DFT results

Within PBEsol at r2SCAN's lattice, interstitial nitrogen (N(i)) in HfZrO4 (hafnium zirconium oxide) (#7) (polar orthorhombic phase, Hf and Zr in alternate (001) planes, charge +3, C1 symmetry, local vibrational mode: the 2nd highest of 2) (remark: its lab check passed, but had no case like this; may lie within the host's longitudinal optical band) is found to have a harmonic vibrational frequency of 786 cm^-1.